Within r²SCAN, P at the coincidence interface of Mo(110) with N-terminated TiN(111) (one solute atom per 0.98 nm², matched at 14:13 surface cells, rotated by 0.8°, TiN strained by 0.2% and -2.7%) (remark: not checked against measurements; an idealized interface, with no sites tried inside the TiN) is found to have an impurity segregation energy from substitutional solution in bulk molybdenum, energetically most favourable site (negative if bound) of -0.52 eV. A Cl atom (bonded to Al; one of 3 alike) of intact adsorbed AlCl3 on (0001) surface of β-Si3N4 with NH2 and NH coverages of 6.0 and 6.0 nm⁻² (coverage 0.67 per nm²) was studied in r2SCAN on r2SCAN+rVV10 geometries, where its Cl Bader charge (ground state) equals -0.82 e, its final-state partial charge on Cl from Bader analysis, including the charge of the core hole equals 0.01 e, its adsorbate's uptake of Bader electrons in response to core ionisation (overstates the charge transfer) equals 0.09 and its range of initial-state Cl 2p3/2 core-level shifts among like atoms (max − min) equals 0.16 eV. a freestanding (100)-oriented HfO2 thin film 6 cation layers thick, cut from the ferroelectric orthorhombic Pca2_1 phase (polar axis c, in-plane lattice relaxed, with areas as cut, bare) was studied in r2SCAN+rVV10 (remark: not checked against measurements; the film left that phase as it relaxed, and what it became depends on the search), where its interlayer spacing between cation layers 1 and 2 (numbered from the surface, averaged over both faces) equals 2.436 Å, its interlayer spacing between cation layers 2 and 3 (numbered from the surface, averaged over both faces) equals 2.727 Å and its interlayer spacing between cation layers 3 and 4 (numbered from the surface, averaged over both faces) equals 2.427 Å. Within ωB97M(2)//PBE0-D3(BJ), the gas-phase reaction TeH(SMe) → Te + MeSH (remark: not checked against measurements; the products need a change of spin) is found to have a ΔH‡_298K for a single step of 126.6 kJ/mol. Within rev-vdW-DF2, PH3* → PH2* + H* on Rh(111) (remark: this method missed its lab check; the saddle is mainly another motion than the bond's breaking) is found to have an activation energy (Ea) relative to the adsorbed reactant state of 0.10 eV and an energy of the activated complex relative to the reactant in the gas phase of -1.61 eV. dissociative ionization of gaseous ReO(OH) by electron impact to give ReO + OH⁺ + 2 e⁻ was studied in ωB97M-V//ωB97X-D3(BJ) (remark: not checked against measurements; a ground state's spin is unsure; lacks the spin-orbit correction), where its minimum energy thermochemically required for the reaction at 0 K equals 18.03 eV. Within HSE06 on r2SCAN geometries, an In atom (bonded to 5 O and 1 H; to 5 O without the defect; 2.06 Å from the defect) at interstitial H (charge -1; as H on metal; nearest metals Zn at 1.6 Å, In at 2.1 Å, Ga at 2.3 Å, Ga at 2.9 Å and Ga at 3.0 Å) in amorphous InGaZnO4 (cooled at 270 K/ps) (remark: such values missed their lab check, which had only other elements; a learned potential made the glass; usually not the lowest form at this charge; the sign means little, as η is near 1) is found to have a ¹¹⁵In C_Q of 131 MHz. the elementary step *SiHBr2 → *SiBr2 + *H on the Si/Ti-terminated (131) facet of TiSi2 (C54 structure, a < b < c) was studied in harmonic transition-state theory on r2SCAN+rVV10//rev-vdW-DF2 (remark: the same calculation in rev-vdW-DF2 missed its lab check on barriers; a reactant or product has no intact minimum), where its log10 of the rate constant of the forward reaction in s⁻¹ at 200 °C equals 5.2, its log10 of the rate constant of the forward reaction in s⁻¹ at 300 °C equals 6.6 and its log10 of the rate constant of the forward reaction in s⁻¹ at 400 °C equals 7.6.